With r2SCAN-D4//ωB97X-D3(BJ), we obtain for the gas-phase dissociative ionization e⁻ + AlMe(hfac) → AlMe + hfac⁺ (rearranged) + 2 e⁻ (hfac: hexafluoroacetylacetonato) (remark: not checked against measurements) a thermochemical threshold energy at 0 K of 15.56 eV. Calculations on the recoil ejection of Cl from the surface of chlorinated monoclinic HfO2(-111), with 2.3 terminal Cl and 6.9 bridging Cl per nm² (T = 0 K, cell area A = 1.31 nm², E_recoil = 6.276 eV, outward and ⊥ surface, Cl bound to 2 substrate Hf atoms, height −0.69 Å relative to the topmost atom, single trajectory) with r2SCAN molecular dynamics yield a magnetic moment within the Cl's atomic spheres (at 9.17 fs) of 0.00 μB, a magnetic moment within the Cl's atomic spheres (at 19.6 fs) of 0.00 μB, a magnetic moment within the Cl's atomic spheres (at 29.52 fs) of 0.00 μB, a magnetic moment within the Cl's atomic spheres (at 43.26 fs) of 0.00 μB, a magnetic moment within the Cl's atomic spheres (at 59.35 fs) of 0.00 μB and a magnetic moment within the Cl's atomic spheres (at 77.29 fs) of 0.00 μB. With RPBE, we obtain for a pseudomorphic Nb overlayer on Au(100) (remark: the same calculation in r2SCAN+rVV10 missed its lab check on wetting; a layer relaxed to another structure in this method) an energy per atom to add monolayer 2 from the unstrained bulk metal of -0.28 eV and an energy per atom to add monolayer 3 from the unstrained bulk metal of 0.28 eV. Calculations on Ta impurity at the hcp Ru (101̄3)[12̄10] symmetric tilt GB (on Ru sites, solute coverage 4.5 atoms/nm²) with r2SCAN + Landauer transport (remark: this method missed its lab check on pure metals' clean boundaries; may not be converged) yield a specific resistance added to the clean boundary's of 0.179 fΩ m², a specific resistance of 0.497 fΩ m², a mean electron reflection probability of 46.6 % and a Landauer conductance per area of 0.9378 ×10¹⁵ S/m². Calculations on Cl atom transfer from adsorbed SiClCH₃ to the Si-terminated NiSi₂(111) surface, leaving SiCH₃* with rev-vdW-DF2 (remark: not checked against measurements) yield a reaction energy (each species adsorbed separately) of -0.25 eV. With scalar-relativistic LDA, we obtain for an isolated system of one neutral helium atom and one neutral krypton atom (lowest-energy state found, with respect to the isolated atoms) (remark: the same calculation in r2SCAN missed its lab check on noble gases' repulsion below 80 eV) an interaction energy (1.3 Å apart) of 9.481 eV, an interaction energy (1.4 Å apart) of 6.832 eV, an interaction energy (1.5 Å apart) of 4.877 eV, an interaction energy (1.6 Å apart) of 3.445 eV, an interaction energy (1.8 Å apart) of 1.662 eV and an interaction energy (2 Å apart) of 0.760 eV. With ωB97X-D3(BJ), we obtain for gaseous P(vinyl)2⁺ (singlet, cation of: divinylphosphorus) a Hirshfeld charge on the P atom of 0.44 e and a Hirshfeld charge on each vinyl ligand of 0.28 e. Calculations on Ca-substituted polar orthorhombic Hf₀.₅Zr₀.₅O₂ with Ca on 3.12% of cation sites and 1.56% of the O sites vacant to compensate it (in-plane cell vectors of the polar phase's (001) plane scaled by -3% biaxial strain, own orientation of lowest energy, one special quasi-random Zr₁₆Hf₁₅CaO₆₃ cell) with HSE06 on r2SCAN+rVV10 geometries (remark: not checked against measurements) yield an energy relative to the polar Pca21 film of -63.9 meV per formula unit. With HSE06 (partly with r2SCAN force constants) + T-matrix, we obtain for O on the As site (OAs) in zinc-blende GaAs [F4̄3m] (in the q = +1 charge state) (remark: not checked against measurements; the defect's scattering is probably a little low; a weak resonance can come from the cell's size) a resonant phonon-scattering frequency of 3.6 THz. With LAK, we obtain for Hf3Ni2Si3 [Cmcm] (r2SCAN structure, axes a < b < c) a product ρλ of resistivity and mean free path (constant mean free path, along a) of 27.1 ×10⁻¹⁶ Ω m², a product ρλ of resistivity and mean free path (constant mean free path, along b) of 15.7 ×10⁻¹⁶ Ω m², a product ρλ of resistivity and mean free path (constant mean free path, along c) of 15.9 ×10⁻¹⁶ Ω m² and a product ρλ of resistivity and mean free path (constant mean free path, from the conductivity's mean over directions) of 18.4 ×10⁻¹⁶ Ω m². With ωB97M-V//ωB97X-D3(BJ), we obtain for the gas-phase electron-impact dissociative ionization e + C₂F₅I → CF₂I⁺ + CF₃ + 2e (parent molecule: pentafluoroiodoethane) a thermochemical threshold energy at 0 K of 11.95 eV. Calculations on a Si atom (bonded to N and 3 C; one of 2 alike) of gaseous (bis(trimethylsilyl)amido)diethylindium (InEt2(hmds)) (isolated molecule) with RPBE ΔSCF on r2SCAN+rVV10 geometries (remark: its lab check passed, but lacked some of these elements) yield a core-level Si 2p3/2 binding energy (from the vacuum level, calibrated to one measured line) of 105.36 eV and a core-level Si 2p3/2 binding-energy shift (relative to Si bonded to 4 H in gaseous SiH4) of -1.74 eV. With scalar-relativistic PBE0, we obtain for an isolated system of one neutral titanium atom and one neutral yttrium atom (lowest-lying state found, unrestricted orbitals) (remark: unlike r2SCAN's) a net number of unpaired spins (2 Å apart) of 1 and a net number of unpaired spins (2.2 Å apart) of 3. With hybrid DFT (HSE06), we obtain for isolated gold adatom on an unsupported 2H-WTe₂ monolayer (remark: not checked against measurements) a binding energy of the free neutral atom to the sheet (positive if bound) of 0.72 eV. Calculations on Be-substituted polar orthorhombic HfO₂ with Be on 3.12% of cation sites and 1.56% of the O sites vacant to compensate it (single-domain (001) epitaxial film at -2% in-plane biaxial strain, single Hf₃₁BeO₆₃ SQS, 1 ∥ long axis, 3 ∥ polarization defined relative to the fluorite phase) with DFT (r2SCAN) (remark: not checked against measurements) yield an elastic constant C11 of 432 GPa, an elastic constant C22 of 403 GPa, an elastic constant C33 of 416 GPa, an elastic constant C23 of 143 GPa, an elastic constant C13 of 134 GPa and an elastic constant C12 of 189 GPa. With r2SCAN+rVV10, we obtain for interstitial W (Wᵢ) in 2H-MoS₂ (remark: the spin is unsure; a lower state may be missing) a unpaired electrons (charge +3) of 3, a unpaired electrons (charge -2) of 2, a local moment on the W atom (charge +3, in its PAW sphere) of 2.28 μB and a local moment on the W atom (charge -2, in its PAW sphere) of 0.76 μB. Calculations on the unimolecular decomposition of SbH₂F(g) to SbHF(g) and H(g) with PBE0-D3(BJ)//ωB97X-D3(BJ) (remark: not checked against measurements) yield a bond dissociation energy at 0 K of 2.65 eV. With hybrid DFT (HSE06), we obtain for the F_O defect in a-In-Ga-Zn-O with a cation ratio of In:Ga:Zn = 5:1:6 (O site, d(O–Zn) = 1.91, 1.93, 1.94, 1.98 Å in the pristine structure) (remark: a learned potential made the glass; not checked against measurements; one site in one model) a reaction energy of filling the O vacancy (negative if favourable) (from ½F2, charge 0 when empty and +1 when filled, Fermi level at the conduction band minimum) of -4.39 eV and a reaction energy of filling the O vacancy (negative if favourable) (from ½F2, charge +2 when empty and +1 when filled, Fermi level at the conduction band minimum) of -4.57 eV. Calculations on the reaction SiHSiH3(g) + H* → SiH2(SiH3)* (insertion in a surface bond) at a surface Si atom on hydrogen-terminated Si(001)-2×1 surface (A = 2.36 nm² per surface cell) with ωB97M-V//r2SCAN+rVV10 with a CCSD(T) cluster correction (remark: not checked against measurements; a structure isn't fully relaxed) yield a reaction energy (from the separated reactants to the product) of -2.87 eV. With ωB97M-V//r2SCAN+rVV10 with a CCSD(T) cluster correction, we obtain for the reaction PH3(g) + H* → PH2* + H2(g) (exchange with a surface group; the two bonds swap partners) at a surface Ge atom on hydrogen-terminated Ge(110) surface (A = 1.36 nm² per surface cell) (remark: not checked against measurements) an activation barrier (from the adsorbed state) of 2.52 eV, a transition-state energy (relative to the separated reactants) of 2.35 eV, a reverse barrier (from the adsorbed products) of 2.67 eV and an overall barrier (largest rise from any state to a later one, desorption included) of 2.52 eV. With RPBE on r2SCAN+rVV10 geometries, we obtain for Fe single atom + V_S(top) in free-standing 1T-ZrS₂ monolayer (remark: the same calculation in r2SCAN+rVV10 missed its lab check) a binding energy (at its deepest site, against the free atom, positive if bound) of 3.59 eV, an energy relative to the free atom (at the transition state for passing through) of -1.41 eV, an energy relative to an adatom on the pristine sheet (at its deepest site) of -0.01 eV and an energy relative to an adatom on the pristine sheet (at the transition state for passing through) of 2.17 eV. Calculations on a surface N atom (bonded to 2 H and Si, and to Hf of the adsorbate; donating 2 H bonds to N; level with the adsorbate-free surface's top heavy atom) beside intact adsorbed HfBr4 on β-Si3N4(0001) with 6.0 NH2 and 6.0 NH per nm² (coverage 0.67 per nm²) with r2SCAN+rVV10 yield a shortest bond length N-H of 1.04 Å, a longest bond length N-H of 1.05 Å, a bond length N-Si of 1.81 Å, a bond length N-Hf (to the adsorbate) of 2.19 Å and a shortest hydrogen-bond length from H to its acceptor (donated to N) of 1.81 Å. With ωB97X-D3(BJ), we obtain for the transition state of the gas-phase reaction Ru(tmm)(CO)2 + Si(OH)(NH2)3 → RuH(OSi(NH2)3)(tmm)(CO)2 (singlet path; second reactant: a molecular model of a silanol on nitride; surface modeled: silicon nitride; tmm: trimethylenemethane) a magnitude of the imaginary frequency of 889 cm-1, a C-H distance (additional bond between the two reactants) of 1.85 Å, a C-H Mayer bond order (additional bond between the two reactants) of 0.18 and a total Hirshfeld charge on the first reactant's atoms of 0.26 e. Calculations on a C atom (in C8H12Pt; bonded to H, 2 C and Pt) of reacted Pt(MeCp)Me3 (split into C8H12Pt (on Al and Ru), CH3 (on Al and Ru) and H (on Ru)) on bare RuAl(110) (coverage 1.00 per nm²) with PBEsol ΔSCF on r2SCAN+rVV10 geometries (remark: not checked against measurements; other products may be lower) yield a core-level C 1s binding-energy shift (relative to C bonded to H, 2 C and Pt in gaseous Pt(MeCp)Me3, 1.41, 1.43 and 2.33 Å from its heavy neighbours, after adding the adsorbate-free surface's work function) of -1.41 eV.